Calculated properties

SCAN gives orthorhombic AlAs3Ga3P (Pmm2) a computed smallest direct gap of 1.381 eV. HSE06 predicts that normal spinel Al2MgO4 (+1.5% [111] uniaxial strain, lateral dimensions fixed) has a computed smallest direct gap of 7.016 eV, a median energy of the optical transitions of 14.94 eV, an energy relative to the unstrained cell of 2.498 meV/atom and a uniaxial stress, positive in tension of 6.022 GPa. PBEsol gives a sheet of ScCl3 a computed smallest direct gap of 3.893 eV. r2SCAN+rVV10 gives triclinic Cl3Ga (P-1) a computed smallest direct gap of 4.700 eV.